First-principles data

## tetragonal CoPdNi2 in I-4m2
EAM (force field) results
elastic constant C44: 86.33 GPa
Poisson's ratio (Hill average): 0.341
longitudinal speed of sound in a polycrystal: 4.936 km/s
transverse speed of sound in a polycrystal: 2.423 km/s
elastic Debye temperature: 352.8 K

## L21 ScPd2In
PBE results
elastic constant C44: 60.50 GPa
Drude plasma energy (mean over directions): 5.652 eV
resistivity times mean free path, ρλ (mean over directions): 10.11 10⁻¹⁶ Ω m²
Poisson's ratio (Hill average): 0.354
longitudinal speed of sound in a polycrystal: 4.435 km/s
transverse speed of sound in a polycrystal: 2.106 km/s

## B1 columbium carbide
PBE results
elastic constant C44: 167.5 GPa
experimental value: C44 150 GPa (rock salt, single crystal)

## tetragonal Sr2TiZnO6 in P4/mmm
MACE-MPA-0 (machine-learned potential) results
elastic constant C44: 51.76 GPa